Calculated properties

Formula, Space group, Method, Remark, Energy of mixing from Rh2NiAl3 and Pt2NiAl3 in the P4/mmm structure [meV/atom]
PtRhNiAl3, I4/mmm, DFT-LDA, doubtful: it includes the strain energy of another functional's geometry, -4.567